Formula	Space group	Case	Theory	Remark	Result
beta-W-type Nb3In	-	-	WC	-	electronic DOS in a window of about ±0.4 eV centered on the Fermi energy 1.352 states/eV per atom
ordered Ta0.5Nb0.5S2	P-6m2	As-for-S substitution (next to 3 Ta), 1 in every 16 substituted	LDA	-	electronic DOS in a window of about ±0.4 eV centered on the Fermi energy 0.646 states/eV per atom
Ti6Ir7Al16	Fm-3m	Zr-for-Ti substitution, 1 in every 6 substituted	PBE	-	electronic DOS in a window of about ±0.4 eV centered on the Fermi energy 0.467 states/eV per atom
Ti3NbB4	Pm	neutral B-site vacancy (site 1 of 4), 32-atom supercell, -2.4% in-plane biaxial strain, (010)-oriented in the ordered crystal's frame	AM05	-	electronic DOS in a window of about ±0.4 eV centered on the Fermi energy 0.513 states/eV per atom
ThRhAl	P31m	Pt substituting for Rh (next to 6 Al and 3 Th), 1 in 9	r2SCAN+SOC	-	electronic DOS in a window of about ±0.4 eV centered on the Fermi energy 0.574 states/eV per atom
LiMg6MnO8	P4/mmm	Cl substituting for O (next to 6 Mg), 1 in 16	r2SCAN	-	electronic DOS in a window of about ±0.4 eV centered on the Fermi energy 0.067 states/eV per atom; spin polarisation near the Fermi level 100 %; total spin magnetic moment of the cell 9 Bohr magnetons; largest single-site spin moment (m_max) 3.760 Bohr magnetons
MoSiC2	P63mc	N substituting for C (next to 1 Mo and 3 Si), 25% N	PBEsol	-	electronic DOS in a window of about ±0.4 eV centered on the Fermi energy 0.492 states/eV per atom
BiTaN2S	P-6m2	Pb-for-Bi substitution, dopant: Pb, 16.7%	r2SCAN	-	electronic DOS in a window of about ±0.4 eV centered on the Fermi energy 0.168 states/eV per atom
ordered Ti3In0.5Ga0.5	P-6m2	-	PW91	-	electronic DOS in a window of about ±0.4 eV centered on the Fermi energy 1.099 states/eV per atom
B2NAs	C2/m	C-for-N substitution, dopant: C, 12.5%	vdW-DF-cx	-	electronic DOS in a window of about ±0.4 eV centered on the Fermi energy 0.155 states/eV per atom
SnSi5C4Ge2	P3m1	Bi substituting for Si (site 4 of 5), 1 in 15	GFN1-xTB (tight binding)	-	electronic DOS in a window of about ±0.4 eV centered on the Fermi energy 0.101 states/eV per atom
PtTe2	P-3m1	-	optB88-vdW	doubtful: the average over energy may be far from the value at the Fermi level itself, and can even change the other way	electronic DOS in a window of about ±0.4 eV centered on the Fermi energy 0.373 states/eV per atom
Fe3Co2Ni	P4/mmm	-	LDA	-	electronic DOS in a window of about ±0.4 eV centered on the Fermi energy 1.205 states/eV per atom; spin polarisation near the Fermi level -57.70 %; largest single-site spin moment (m_max) 2.563 Bohr magnetons
Ti4VCrC4	C2/m	neutral Ti-site vacancy (site 1 of 2), supercell of 30 atoms	r2SCAN	-	electronic DOS in a window of about ±0.4 eV centered on the Fermi energy 0.492 states/eV per atom
ordered Sn0.75Ge0.25Te0.75S0.25Se	-	nanosheet	LDA	doubtful	electronic DOS in a window of about ±0.4 eV centered on the Fermi energy 0.344 states/eV per atom
WMo2ReSe8	Imm2	P-for-Se substitution (site 3 of 4), dopant: P, 6.25%	optB88-vdW	-	electronic DOS in a window of about ±0.4 eV centered on the Fermi energy 0.241 states/eV per atom
zirconium disilicide	Fddd	-	LDA	-	electronic DOS in a window of about ±0.4 eV centered on the Fermi energy 0.358 states/eV per atom
B20 rhenium monosilicide	-	Mn-for-Re substitution, 1 in every 16 substituted	PBEsol	-	electronic DOS in a window of about ±0.4 eV centered on the Fermi energy 0.612 states/eV per atom; spin polarisation near the Fermi level -3.19 %; total spin magnetic moment of the cell 1.353 Bohr magnetons; largest single-site spin moment (m_max) 1.253 Bohr magnetons
GaAlNP	Pmm2	biaxially strained by -0.5% in the (001) plane (tetragonal {001})	PBE	doubtful	electronic DOS in a window of about ±0.4 eV centered on the Fermi energy 0.049 states/eV per atom
RuCu3Al8	C222	Zn-for-Cu substitution (site 2 of 3), 1 in every 9 substituted	PBEsol	-	electronic DOS in a window of about ±0.4 eV centered on the Fermi energy 0.389 states/eV per atom
ordered Hf1.5Zr0.5CN	Pmm2	O-for-N substitution (next to 6 Hf), dopant: O, 25%	LDA	-	electronic DOS in a window of about ±0.4 eV centered on the Fermi energy 0.224 states/eV per atom
TaSiC2	P3m1	-	LDA	-	electronic DOS in a window of about ±0.4 eV centered on the Fermi energy 0.248 states/eV per atom
ordered W0.5Mo0.5OS	P-6m2	biaxially strained by -1% in the ordered crystal's own (0001) plane	r2SCAN	-	electronic DOS in a window of about ±0.4 eV centered on the Fermi energy 0.130 states/eV per atom
MoVS2Te2	P3m1	neutral interstitial H atom, supercell of 24 atoms	LDA	-	electronic DOS in a window of about ±0.4 eV centered on the Fermi energy 0.304 states/eV per atom; spin polarisation near the Fermi level -11.33 %; total spin magnetic moment of the cell 1.73 Bohr magnetons; largest single-site spin moment (m_max) 0.557 Bohr magnetons
NbWSe3Te	P3m1	I-for-Se substitution (site 2 of 3), 1 in every 12 substituted	r2SCAN+D3(BJ)	doubtful: the average over energy may be far from the value at the Fermi level itself, and can even change the other way	electronic DOS in a window of about ±0.4 eV centered on the Fermi energy 0.293 states/eV per atom
TiHfCN	R-3m	B-for-C substitution, dopant: B, 25%	optB88-vdW	-	electronic DOS in a window of about ±0.4 eV centered on the Fermi energy 0.363 states/eV per atom
NiSb3	Im-3	Fe-for-Ni substitution, dopant: Fe, 25%	r2SCAN	-	electronic DOS in a window of about ±0.4 eV centered on the Fermi energy 0.377 states/eV per atom
Mg2Y4Ge3Sb	Amm2	-	r2SCAN+rVV10	-	electronic DOS in a window of about ±0.4 eV centered on the Fermi energy 0.300 states/eV per atom
ordered Hf0.75Zr0.25N	I4/mmm	C-for-N substitution (next to 5 Hf and 1 Zr), dopant: C, 6.25%	PBE	-	electronic DOS in a window of about ±0.4 eV centered on the Fermi energy 0.296 states/eV per atom
tantalum	Im-3m	-	PBE	-	electronic DOS in a window of about ±0.4 eV centered on the Fermi energy 1.271 states/eV per atom
PdNiSi2	Pmc2_1	Li-for-Pd substitution, dopant: Li, 25%	PBE	-	electronic DOS in a window of about ±0.4 eV centered on the Fermi energy 0.283 states/eV per atom
fluorite-type lutetium dihydride	Fm-3m	neutral native Lu interstitial, supercell of 24 atoms	LDA	doubtful	electronic DOS in a window of about ±0.4 eV centered on the Fermi energy 0.316 states/eV per atom